Calculated properties

compound & system & theory & remark & Bader charge of O (with the core hole, counting its charge) [e] & adsorbate's gain of Bader electrons with the core hole (which overstates the charge transfer) \\
\hline
α-cristobalite SiO$_{2}$ (101) with silanol number α$_{OH}$ = 4.9 nm⁻² (single silanols) & O atom (in Cl3MoO; bonded to Mo) of the adsorbed product of the step O-H* + MoOCl4 → O-MoOCl3* + HCl, coverage 0.61 per nm² & r²SCAN on r²SCAN+rVV10 geometries & the product may have lower forms; less sure, as electrons probably drifted into a level that the hole pulls down & -0.45 & 0.26 \\